| crystal | system | theory | remark | ¹⁷O quadrupole coupling constant (C_Q) [MHz] |
|---|---|---|---|---|
| glassy InGaZnO<sub>4</sub> | O atom (bonded to 2 In, 1 Ga and 1 Zn; 3.80 Å from the defect) at interstitial H (charge -1; as H on metal; nearest metals Zn at 1.7 Å, Zn at 1.8 Å, In at 2.2 Å, Zn at 2.5 Å and In at 3.2 Å) | LAK on r2SCAN geometries | such values missed their lab check; a learned potential made the glass; usually not the lowest form at this charge | -1.44 |